DFT results

| Crystal | Space group | Case | Functional | Remark | Net moment [μB/atom] |
|---|---|---|---|---|---|
| CrGaBr2F | No. 123 | AFM, alternating (100) planes | PBEsol | - | 0.0 |
| fcc NpH2 | - | (001) biaxial strain, ε = +2.4% | HSE06 | not the ground state | 1.2 |
| SbNiF6 | R-3 | at 3 GPa | HSE06 | - | 0.1 |
| zircon-type GdVO4 | - | biaxially strained by +1.5% in the (100) plane, cell otherwise fixed | HSE06 | - | 1.2 |